crystal  theory  nearest-neighbor distance from adsorbate Ru to surface Ru [angstrom]  shortest interfacial C–Ru bond, adsorbate C to surface Ru [angstrom]  max. C-C bond length (adsorbate) [angstrom]  maximum Ru-C bond length within the adsorbate [angstrom]
Ru(cyclo[CH$_2$CHCHCHCHCH])(C$_6$H$_6$) surface species on (0001)-oriented ruthenium  rev-vdW-DF2  2.34  2.13  1.53  2.52